Within ωB97M-V//r2SCAN+rVV10 with a CCSD(T) cluster correction, the reaction O-AlMeCl* + H2O + H2O → O-AlCl(OH)* + CH4 + H2O (co-reactant's ligand exchange; following O-H* + AlMe2Cl → O-AlMeCl* + CH4; the grafted Al is bonded to one O and one OH of the surface) on hydroxylated α-cristobalite SiO2(101) with 4.9 single silanols per nm² (in-plane supercell area 1.63 nm²) (remark: not checked against measurements) is found to have a coadsorption energy of the two molecules prior to reaction (negative when bound) of -1.58 eV, a reaction energy from separated reactants to separated products of -0.67 eV, an energy change from separated reactants to products still adsorbed on the surface of -2.36 eV and an energy required to desorb both gaseous products of 1.69 eV.